At the GW (G0W0@PBE) level, wurtzite magnesium oxide in P6₃mc, no. 186 shows a calculated band gap of 5.67 eV. Measurements on MgO (rock-salt, Fm-3m) find a band gap of 7.8 eV (approximate). At the PBEsol level, cobalt silver antimonide (Co₃Ag₃Sb₂) in P4mm, no. 99 shows a net magnetization of 0.47 μ_B/atom. At the PBE level, CuAu-type InGaAs₂ shows a mass density of 5.215 g/cm3, an average nearest-neighbor distance of 2.554 Å, a length of lattice vector a of 4.214 Å, a unit cell dimension c of 5.996 Å and an average distance from the As site to its 4 nearest neighbors of 2.588 Å. According to PBE, magnesium zinc oxide (MgZn₄O₅) in Cm, no. 8 (under biaxial strain of +1% in the (100) plane) has a hole effective mass m_h* harmonically averaged over directions of 0.569 mₑ, a strain energy per atom of 1.295 meV per atom and an average of the two in-plane principal stresses (tension taken as positive) of 1.829 GPa.